First-principles data

At the optB88-vdW//rev-vdW-DF2 level, the reaction CH3CH2I* → C2H5* + I* on Ru(0001) precovered with 1.9 (EtCp) per nm² (1.59 nm² cell) (remark: the same calculation in rev-vdW-DF2 missed its lab check on clean surfaces' barriers; any barrier to entering the layer is left out; further bonds break past the saddle) shows an apparent activation energy relative to the gas-phase reactant of -1.12 eV.